Computed values

We ran r²SCAN on interstitial hydrogen near the interface between amorphous La2O3 and the underlying amorphous SiO2 (3.1 Å into the amorphous La2O3 from interface 1, bonded to 1 La + 1 O at charge +1, bonded to 3 La at charge -1) (remark: one site in one model; the same calculation in HSE06 missed its lab check) and found that its (+1/-1) charge transition level above the VBM of amorphous La2O3 is 2.57 eV.